Calculated properties

Calculations on Hg2Mg3S2Te3 in R3m, rhombohedral with LDA (remark: doubtful: it includes the strain energy of another functional's geometry) yield an E_f of -0.64 eV/atom.
With SevenNet-0 (machine-learned potential), we obtain for CrTiCoSi in F-43m, cubic an E_f of -0.54 eV/atom.
Calculations on lutetium orthoaluminate in R3c, rhombohedral with WC (remark: doubtful: it includes the strain energy of another functional's geometry) yield an E_f of -3.32 eV/atom.
Calculations on KAcTe2 in P63/mmc, hexagonal with r2SCAN yield an E_f of -1.77 eV/atom.
Calculations on BaMgAsF in P4/nmm, tetragonal with PBEsol yield an E_f of -2.09 eV/atom.
Calculations on LaAu2Zn2 in I4/mmm, tetragonal with r2SCAN yield an E_f of -0.62 eV/atom.
With LDA, we obtain for Cs2Y2MgZnSe6 in Amm2, orthorhombic (remark: doubtful: it includes the strain energy of another functional's geometry) an E_f of -1.59 eV/atom.
With r2SCAN+rVV10, we obtain for Zr4NiRu in I422, tetragonal an E_f of -0.34 eV/atom.
With HSE06, we obtain for Ti2MoB2 in P4/mbm, tetragonal an E_f of -0.75 eV/atom.
Calculations on NbCu3 in P4/mmm with PBEsol yield an E_f of 0.05 eV/atom.
Calculations on GaSc4InN6 in P3m1, trigonal with r2SCAN+D3(BJ)-ATM (remark: doubtful: it includes the strain energy of another functional's geometry) yield an E_f of -1.52 eV/atom.
With MACE-MPA-0 (machine-learned potential), we obtain for PbCd2S3 in Imm2, orthorhombic an E_f of -0.52 eV/atom.